HSE06 gives SnAg(100) (I4/m, no. 87) (15.9 Å slab) a work function Φ of 4.19 eV.

r2SCAN gives the (001) surface of Ag4SnSe5 (I4/m) (5.5 Å film) a work function Φ of 5.63 eV.

PBEsol predicts that TiZrN2(001) (I4_1/amd, no. 141) (8.8 Å slab) has a work function Φ of 2.41 eV.

HSE06 predicts that Mo2TaTi(010) (Cmcm, no. 63) (8.9 Å slab) has a work function Φ of 4.69 eV.